In2TeMoO8 (Cmmm), (100) surface, 10.1 Å film | r²SCAN | surface energy 1.54 J/m²
vanadium boride (V$_{3}$B$_{2}$) (P4/mbm), (101) surface plane, 7.9 Å slab | r²SCAN | surface energy 4.05 J/m²
In$_{5}$Sn$_{6}$ intermetallic (C2/m), (110) surface plane, 10.8 Å slab | HISS (remark: doubtful: it includes the strain energy of another functional's geometry) | surface energy 0.37 J/m²
WMoGe4 (Cmmm), (010) surface, 16.4 Å film | LDA (remark: doubtful: it includes the strain energy of another functional's geometry) | surface energy 1.90 J/m²